Simulation summary

tetragonal Cs5AuO2Se (P4/mmm) was studied in DFT (LDA) (remark: doubtful), where its hole eff. mass (directional harmonic avg.) equals 1.541 m0.

Within DFT-r2SCAN, trigonal ordered AgIn0.5Ga0.5O2 (P-3m1) (remark: doubtful) is found to have a hole eff. mass (directional harmonic avg.) of 1.261 m0.

cubic La3Ag3Sb4 (I-43d) (in the La3Au3Sb4 lattice) was studied in DFT-PBEsol, where its hole eff. mass (directional harmonic avg.) equals 0.501 m0.

rhombohedral PbAl2ZrO6 (R32) was studied in r2SCAN+rVV10, where its hole eff. mass (directional harmonic avg.) equals 1.252 m0.

Within TASK, BaPbTe2 (P4/mmm) (remark: doubtful) is found to have a hole eff. mass (directional harmonic avg.) of 0.579 m0.

monoclinic MgTl2SiTeSe3 (Cm) was studied in PBEsol+SOC, where its hole eff. mass (directional harmonic avg.) equals 0.401 m0.

Within DFT-HSE06, monoclinic Cs2Se5 (C2/m) (remark: doubtful) is found to have a hole eff. mass (directional harmonic avg.) of 0.777 m0.

orthorhombic Sc6S2OSe6 (Imm2) was studied in DFT-PBEsol (remark: doubtful), where its hole eff. mass (directional harmonic avg.) equals 3.902 m0.

rhombohedral ordered Sc0.6In0.2Al0.2N (R3m) (biaxial ε_∥ = -0.75%, (10-10) plane) was studied in DFT-r2SCAN, where its hole eff. mass (directional harmonic avg.) equals 0.651 m0, its elastic strain energy equals 1.957 meV per atom and its average in-plane stress (tensile positive) equals -3.509 GPa.

Within rev-vdW-DF2, Ge2SeTe (Pmn21) (+2.4% biaxial strain in the (010) plane, other dimensions held) is found to have a hole eff. mass (directional harmonic avg.) of 0.332 m0, an elastic strain energy of 7.614 meV per atom and an average in-plane stress (tensile positive) of 1.879 GPa.

tetragonal Li2MnSnSe4 (I-4) (biaxial ε_∥ = +3%, (110) plane) was studied in DFT-r2SCAN (remark: doubtful), where its hole eff. mass (directional harmonic avg.) equals 0.851 m0.

monoclinic Ca4SbBr5 (C2/m) was studied in DFT-PBEsol, where its hole eff. mass (directional harmonic avg.) equals 0.494 m0, its G_Hill equals 10.69 GPa, its VRH-averaged elastic modulus E equals 26.84 GPa, its Poisson's ratio (Hill) equals 0.255 and its longitudinal wave speed c_L in a polycrystal equals 3.054 km s⁻¹.

Within DFT-r2SCAN, monoclinic ScAl3BN5 (Cm) (in the GaAl3BN5 lattice) is found to have a hole eff. mass (directional harmonic avg.) of 1.709 m0.

C8H6S2 (P21/c) (+1.5% uniaxial strain along [001]) was studied in SCAN, where its hole eff. mass (directional harmonic avg.) equals 4.729 m0.

orthorhombic BaP2O4H4 (Ccce) (uniaxial [001] strain of +1%, laterally clamped) was studied in BLYP+D3(BJ) (remark: doubtful: it relaxed to a cell whose proportions differ from the given one's by over 8%), where its hole eff. mass (directional harmonic avg.) equals 1.377 m0, its elastic strain energy equals 0.440 meV per atom and its uniaxial normal stress (compression negative) equals 0.777 GPa.

K2Li2HfS4 (C2/m) (+1.12% shear strain between [010] and [001]) was studied in GAM (remark: doubtful), where its hole eff. mass (directional harmonic avg.) equals 0.838 m0.